First-principles data

- low-density a-InGaZnO4 model with ρ = 4.75 g·cm⁻³, Zn atom (bonded to 4 O; 3.91 Å from the defect) at interstitial H (charge -1; as H on metal; nearest metals Ga at 1.5 Å, Ga at 3.6 Å, Ga at 3.6 Å and Zn at 3.9 Å): LAK on r²SCAN geometries (remark: such values missed their lab check; a learned potential made the glass; usually not the lowest form at this charge) quadrupole coupling C_Q of ⁶⁷Zn -22.1 MHz